formula & system & functional & remark & lg(k/s⁻¹) for the reaction starting from the adsorbed state, 250 °C \\
\hline
a-SiO₂ slab with 4.1 surface OH per nm² & reaction O-[C4H12NSi]* + Hf(NO3)4 → O-Hf(NO3)3* + [C4H12NSi]NO3 at a full inhibitor layer of bis(dimethylamino)dimethylsilane (bound by SiMe2(NMe2)2 + H* → SiC4H12N* + C2H7N; 2.1 per nm²), 1.45 nm² cell, gas at 10 Pa & transition-state theory on optB88-vdW//r²SCAN+rVV10 & not checked against measurements; one patch of a glass that a learned potential made; the slab has a lower form; with estimated vibrations & -10.6 \\